Crystal; Space group; Theory; Result
C12H12Cl4N2Pd; P-1; r²SCAN+rVV10; distance to the next valence band 0.04 eV
Li2FeF6; P4_2/mnm, #136; hybrid DFT (HSE06); calculated least direct gap 2.43 eV